compound & case & functional & remark & result \\
\hline
a-InZnO (In:Zn = 1:3) & O atom (neighbours Zn at 1.87 Å (which has 4 O), Zn at 1.96 Å (4 O), In at 2.03 Å (5 O)), quenched sample no. 3, free of defects, convolved with a 1 eV broadening function, energies calibrated on the observed peak of ZnO & r2SCAN with half a core hole & such values missed their lab check; a learned potential made the glass & onset of the O K-edge absorption (where the cross-section reaches 0.25 Mb) 530.77 eV; centroid of the O K-edge absorption (over 528 to 548 eV) 538.81 eV; peak energy of the O K-edge absorption (1st of 4 peaks) 533.9 eV; peak energy of the O K-edge absorption (2nd of 4 peaks) 537.2 eV; peak energy of the O K-edge absorption (3rd of 4 peaks) 541.5 eV; peak energy of the O K-edge absorption (4th of 4 peaks) 545.5 eV \\
a-InGaZnO (In:Ga:Zn = 10:1:1) & O atom (neighbours In at 2.13 Å (which has 5 O), In at 2.15 Å (6 O), In at 2.19 Å (5 O), Zn at 2.24 Å (4 O)), quenched sample no. 2, free of defects, convolved with a 1 eV broadening function, energies calibrated on the observed peak of ZnO & LAK with a full core hole on r2SCAN geometries & such values missed their lab check; a learned potential made the glass & onset of the O K-edge absorption (where the cross-section reaches 0.25 Mb) 531.57 eV; centroid of the O K-edge absorption (over 528 to 548 eV) 538.20 eV; peak energy of the O K-edge absorption (1st of 3 peaks) 533.8 eV; peak energy of the O K-edge absorption (2nd of 3 peaks) 537.4 eV; peak energy of the O K-edge absorption (3rd of 3 peaks) 543.3 eV \\
a-InGaZnO (In:Ga:Zn = 2:1:2) & O atom (neighbours Ga at 1.83 Å (which has 4 O), Ga at 1.83 Å (4 O), In at 2.14 Å (6 O)), quenched sample no. 3, free of defects, convolved with a 1 eV broadening function, energies calibrated on the observed peak of ZnO & r2SCAN with a full core hole & such values missed their lab check; a learned potential made the glass & onset of the O K-edge absorption (where the cross-section reaches 0.25 Mb) 532.82 eV; centroid of the O K-edge absorption (over 528 to 548 eV) 538.89 eV; peak energy of the O K-edge absorption (the only peak) 537.8 eV \\
InGaZnO₄ in the amorphous state & O atom (neighbours Ga at 1.83 Å (which has 4 O), Zn at 1.95 Å (5 O), Zn at 1.98 Å (4 O)), defect-free quenched model 8 in its rearranged, lower-energy state, convolved with a 1 eV broadening function, energy axis calibrated on the observed ZnO peak & LAK with a full core hole on r2SCAN geometries & such values missed their lab check; a learned potential made the glass & onset of the O K-edge absorption (where the cross-section reaches 0.25 Mb) 531.99 eV; centroid of the O K-edge absorption (over 528 to 548 eV) 538.54 eV; peak energy of the O K-edge absorption (1st of 3 peaks) 535.4 eV; peak energy of the O K-edge absorption (2nd of 3 peaks) 540.2 eV; peak energy of the O K-edge absorption (3rd of 3 peaks) 543.5 eV \\
a-InGaZnO (In:Ga:Zn = 5:1:6) & O atom (neighbours Zn at 1.94 Å (which has 5 O), In at 2.04 Å (6 O), In at 2.18 Å (4 O); 3.98 Å from the defect) at an O vacancy (charge 0; the missing O was bonded to 2 In, 1 Ga and 1 Zn; nearest metals Ga at 1.6 Å, In at 1.8 Å, Zn at 2.3 Å, In at 2.7 Å and In at 3.5 Å), broadening = 1 eV, energy calibrated to expt. ZnO peak & LAK with a full core hole on r2SCAN geometries & such values missed their lab check; a learned potential made the glass & onset of the O K-edge absorption (where the cross-section reaches 0.25 Mb) 531.05 eV; centroid of the O K-edge absorption (over 528 to 548 eV) 538.36 eV; peak energy of the O K-edge absorption (1st of 4 peaks) 532.6 eV; peak energy of the O K-edge absorption (2nd of 4 peaks) 534.0 eV; peak energy of the O K-edge absorption (3rd of 4 peaks) 541.0 eV; peak energy of the O K-edge absorption (4th of 4 peaks) 543.9 eV \\
a-InGaZnO (In:Ga:Zn = 3:1:1) & O atom (neighbours In at 2.05 Å (which has 5 O), In at 2.25 Å (5 O), In at 2.27 Å (5 O), In at 2.32 Å (6 O)), quenched sample no. 1, free of defects, convolved with a 1 eV broadening function, energies calibrated on the observed peak of ZnO & LAK with a full core hole on r2SCAN geometries & such values missed their lab check; a learned potential made the glass & onset of the O K-edge absorption (where the cross-section reaches 0.25 Mb) 531.48 eV; centroid of the O K-edge absorption (over 528 to 548 eV) 538.15 eV; peak energy of the O K-edge absorption (1st of 3 peaks) 533.2 eV; peak energy of the O K-edge absorption (2nd of 3 peaks) 537.9 eV; peak energy of the O K-edge absorption (3rd of 3 peaks) 546.0 eV \\
amorphous In-Ga oxide (In:Ga = 1:1) & O atom (neighbours Ga at 1.86 Å (which has 4 O), Ga at 1.90 Å (4 O), Ga at 1.92 Å (4 O); 2.61 Å from the defect) at an O vacancy (charge 0; the missing O was bonded to 2 In and 1 Ga; nearest metals In at 1.6 Å, In at 1.8 Å, Ga at 2.2 Å, Ga at 3.6 Å and Ga at 3.7 Å), 1 eV broadening, energy scale calibrated to ZnO's measured peak & r2SCAN with a full core hole & such values missed their lab check; a learned potential made the glass & onset of the O K-edge absorption (where the cross-section reaches 0.25 Mb) 533.12 eV; centroid of the O K-edge absorption (over 528 to 548 eV) 538.49 eV; peak energy of the O K-edge absorption (1st of 2 peaks) 535.3 eV; peak energy of the O K-edge absorption (2nd of 2 peaks) 543.4 eV \\
a-InGaZnO (In:Ga:Zn = 1:3:6) & O atom (neighbours Ga at 1.89 Å (which has 4 O), Ga at 1.90 Å (4 O), Ga at 1.91 Å (4 O)), quenched sample no. 4, free of defects, convolved with a 1 eV broadening function, energies calibrated on the observed peak of ZnO & r2SCAN with a full core hole & such values missed their lab check; a learned potential made the glass & onset of the O K-edge absorption (where the cross-section reaches 0.25 Mb) 533.02 eV; centroid of the O K-edge absorption (over 528 to 548 eV) 538.61 eV; peak energy of the O K-edge absorption (the only peak) 535.3 eV \\
a-InGaZnO (In:Ga:Zn = 1:3:2) & O atom (neighbours Ga at 1.93 Å (which has 4 O), Zn at 1.99 Å (4 O), Zn at 2.01 Å (4 O), In at 2.32 Å (5 O)), quenched sample no. 1, free of defects, convolved with a 1 eV broadening function, energies calibrated on the observed peak of ZnO & r2SCAN with a full core hole & such values missed their lab check; a learned potential made the glass & onset of the O K-edge absorption (where the cross-section reaches 0.25 Mb) 532.29 eV; centroid of the O K-edge absorption (over 528 to 548 eV) 538.37 eV; peak energy of the O K-edge absorption (1st of 3 peaks) 535.2 eV; peak energy of the O K-edge absorption (2nd of 3 peaks) 540.5 eV; peak energy of the O K-edge absorption (3rd of 3 peaks) 545.8 eV \\
a-InGaZnO (In:Ga:Zn = 1:1:2) & O atom (of a hydroxyl; neighbours Ga at 1.87 Å (which has 4 O), Zn at 1.93 Å (4 O); H at 1.012 Å; 1.01 Å from the defect) at interstitial H (charge +1; as a hydroxyl; nearest metals Zn at 2.3 Å, Ga at 2.4 Å, Ga at 2.7 Å, Zn at 2.9 Å and Zn at 3.1 Å), broadening = 1 eV, energy calibrated to expt. ZnO peak & r2SCAN with half a core hole & such values missed their lab check; a learned potential made the glass; includes a lasting rearrangement of the glass & onset of the O K-edge absorption (where the cross-section reaches 0.25 Mb) 533.89 eV; centroid of the O K-edge absorption (over 528 to 548 eV) 540.41 eV; peak energy of the O K-edge absorption (1st of 2 peaks) 537.7 eV; peak energy of the O K-edge absorption (2nd of 2 peaks) 541.6 eV \\
amorphous In-Ga oxide (In:Ga = 3:1) & O atom (neighbours In at 2.08 Å (which has 5 O), In at 2.08 Å (5 O), In at 2.13 Å (6 O)), defect-free, quenched sample 2, 1 eV broadening, energy scale calibrated to ZnO's measured peak & r2SCAN with a full core hole & such values missed their lab check; a learned potential made the glass & onset of the O K-edge absorption (where the cross-section reaches 0.25 Mb) 531.30 eV; centroid of the O K-edge absorption (over 528 to 548 eV) 538.40 eV; peak energy of the O K-edge absorption (1st of 3 peaks) 532.8 eV; peak energy of the O K-edge absorption (2nd of 3 peaks) 539.6 eV; peak energy of the O K-edge absorption (3rd of 3 peaks) 543.7 eV \\
a-InGaZnO (In:Ga:Zn = 4:1:1) & O atom (of a hydroxyl; neighbours In at 2.19 Å (which has 6 O), In at 2.20 Å (6 O); H at 0.983 Å; 0.98 Å from the defect) at interstitial H (charge +1; as a hydroxyl; nearest metals In at 2.4 Å, In at 2.8 Å, In at 2.8 Å, In at 2.9 Å and Ga at 3.0 Å), broadening = 1 eV, energy calibrated to expt. ZnO peak & LAK with a full core hole on r2SCAN geometries & such values missed their lab check; a learned potential made the glass & onset of the O K-edge absorption (where the cross-section reaches 0.25 Mb) 532.93 eV; centroid of the O K-edge absorption (over 528 to 548 eV) 539.08 eV; peak energy of the O K-edge absorption (1st of 2 peaks) 536.0 eV; peak energy of the O K-edge absorption (2nd of 2 peaks) 539.0 eV \\
Ga₂O₃ in the amorphous state & O atom (neighbours Ga at 1.85 Å (which has 4 O), Ga at 1.85 Å (4 O), Ga at 2.25 Å (5 O)), quenched sample no. 1, free of defects, convolved with a 1 eV broadening function, energies calibrated on the observed peak of ZnO & r2SCAN with a full core hole & such values missed their lab check; a learned potential made the glass & onset of the O K-edge absorption (where the cross-section reaches 0.25 Mb) 532.40 eV; centroid of the O K-edge absorption (over 528 to 548 eV) 538.40 eV; peak energy of the O K-edge absorption (1st of 3 peaks) 533.6 eV; peak energy of the O K-edge absorption (2nd of 3 peaks) 537.9 eV; peak energy of the O K-edge absorption (3rd of 3 peaks) 544.5 eV \\
a-InGaZnO (In:Ga:Zn = 5:1:3) & O atom (neighbours Ga at 1.80 Å (which has 4 O), In at 2.15 Å (6 O), In at 2.19 Å (6 O)), quenched sample no. 1, free of defects, convolved with a 1 eV broadening function, energies calibrated on the observed peak of ZnO & r2SCAN with half a core hole & such values missed their lab check; a learned potential made the glass & onset of the O K-edge absorption (where the cross-section reaches 0.25 Mb) 532.16 eV; centroid of the O K-edge absorption (over 528 to 548 eV) 538.39 eV; peak energy of the O K-edge absorption (1st of 2 peaks) 534.4 eV; peak energy of the O K-edge absorption (2nd of 2 peaks) 539.0 eV \\
amorphous In-Ga-Zn oxide (In:Ga:Zn = 2:1:1) & O atom (neighbours Ga at 1.97 Å (which has 4 O), In at 2.19 Å (5 O), In at 2.24 Å (6 O), In at 2.34 Å (6 O)), defect-free, quenched sample 2, 1 eV broadening, energy scale calibrated to ZnO's measured peak & LAK with a full core hole on r2SCAN geometries & such values missed their lab check; a learned potential made the glass & onset of the O K-edge absorption (where the cross-section reaches 0.25 Mb) 531.43 eV; centroid of the O K-edge absorption (over 528 to 548 eV) 538.20 eV; peak energy of the O K-edge absorption (1st of 3 peaks) 533.9 eV; peak energy of the O K-edge absorption (2nd of 3 peaks) 537.3 eV; peak energy of the O K-edge absorption (3rd of 3 peaks) 544.5 eV \\
a-InGaZnO (In:Ga:Zn = 1:2:1) & O atom (of a hydroxyl; neighbours Zn at 2.03 Å (which has 4 O), In at 2.14 Å (6 O), In at 2.44 Å (6 O); H at 0.973 Å; 0.97 Å from the defect) at interstitial H (charge +1; as a hydroxyl; nearest metals Zn at 2.4 Å, In at 2.6 Å, In at 2.6 Å, Ga at 2.9 Å and Ga at 3.0 Å), broadening = 1 eV, energy calibrated to expt. ZnO peak & r2SCAN with half a core hole & such values missed their lab check; a learned potential made the glass & onset of the O K-edge absorption (where the cross-section reaches 0.25 Mb) 533.47 eV; centroid of the O K-edge absorption (over 528 to 548 eV) 540.08 eV; peak energy of the O K-edge absorption (1st of 3 peaks) 537.7 eV; peak energy of the O K-edge absorption (2nd of 3 peaks) 540.7 eV; peak energy of the O K-edge absorption (3rd of 3 peaks) 542.3 eV \\
a-InGaZnO (In:Ga:Zn = 4:2:3) & mean spectrum of 8 random O atoms, quenched sample no. 2, free of defects, convolved with a 1 eV broadening function, energies calibrated on the observed peak of ZnO & r2SCAN with a full core hole & such values missed their lab check; a learned potential made the glass & onset of the O K-edge absorption (where the cross-section reaches 0.25 Mb) 531.61 eV; centroid of the O K-edge absorption (over 528 to 548 eV) 538.44 eV; peak energy of the O K-edge absorption (the only peak) 533.6 eV \\
amorphous In-Ga-Zn oxide (In:Ga:Zn = 3:1:2) & O atom (neighbours Ga at 1.84 Å (which has 4 O), Zn at 1.95 Å (5 O), Zn at 2.04 Å (4 O), In at 2.15 Å (6 O)), defect-free, quenched sample 2, rearranged to a lower form, 1 eV broadening, energy scale calibrated to ZnO's measured peak & r2SCAN with a full core hole & such values missed their lab check; a learned potential made the glass & onset of the O K-edge absorption (where the cross-section reaches 0.25 Mb) 532.65 eV; centroid of the O K-edge absorption (over 528 to 548 eV) 539.03 eV; peak energy of the O K-edge absorption (1st of 3 peaks) 534.8 eV; peak energy of the O K-edge absorption (2nd of 3 peaks) 539.0 eV; peak energy of the O K-edge absorption (3rd of 3 peaks) 544.4 eV \\
a-InZnO (In:Zn = 1:1) & O atom (neighbours Zn at 1.98 Å (which has 4 O), Zn at 1.99 Å (4 O), In at 2.12 Å (6 O), In at 2.38 Å (6 O)), quenched sample no. 3, free of defects, convolved with a 1 eV broadening function, energies calibrated on the observed peak of ZnO & r2SCAN with half a core hole & such values missed their lab check; a learned potential made the glass & onset of the O K-edge absorption (where the cross-section reaches 0.25 Mb) 531.70 eV; centroid of the O K-edge absorption (over 528 to 548 eV) 538.45 eV; peak energy of the O K-edge absorption (1st of 2 peaks) 534.0 eV; peak energy of the O K-edge absorption (2nd of 2 peaks) 538.2 eV \\
In₂O₃ in the amorphous state & O atom (neighbours In at 2.13 Å (which has 5 O), In at 2.24 Å (5 O), In at 2.29 Å (5 O), In at 2.52 Å (6 O); 2.71 Å from the defect) at an O vacancy (charge +2; the missing O was bonded to 3 In; nearest metals In at 2.2 Å, In at 2.4 Å, In at 2.6 Å, In at 3.2 Å and In at 3.6 Å), broadening = 1 eV, energy calibrated to expt. ZnO peak & r2SCAN with a full core hole & such values missed their lab check; a learned potential made the glass & onset of the O K-edge absorption (where the cross-section reaches 0.25 Mb) 531.01 eV; centroid of the O K-edge absorption (over 528 to 548 eV) 537.86 eV; peak energy of the O K-edge absorption (1st of 4 peaks) 532.5 eV; peak energy of the O K-edge absorption (2nd of 4 peaks) 535.8 eV; peak energy of the O K-edge absorption (3rd of 4 peaks) 538.1 eV; peak energy of the O K-edge absorption (4th of 4 peaks) 544.6 eV \\
a-InGaZnO (In:Ga:Zn = 2:2:1) & O atom (of a hydroxyl; neighbours Ga at 1.89 Å (which has 4 O), Zn at 2.15 Å (5 O); H at 0.967 Å; 0.97 Å from the defect) at interstitial H (charge +1; as a hydroxyl; nearest metals Ga at 2.3 Å, Zn at 2.6 Å, Ga at 2.9 Å, In at 3.1 Å and Ga at 3.2 Å), broadening = 1 eV, energy calibrated to expt. ZnO peak & r2SCAN with half a core hole & such values missed their lab check; a learned potential made the glass; includes a lasting rearrangement of the glass & onset of the O K-edge absorption (where the cross-section reaches 0.25 Mb) 533.80 eV; centroid of the O K-edge absorption (over 528 to 548 eV) 540.02 eV; peak energy of the O K-edge absorption (1st of 2 peaks) 536.6 eV; peak energy of the O K-edge absorption (2nd of 2 peaks) 540.7 eV \\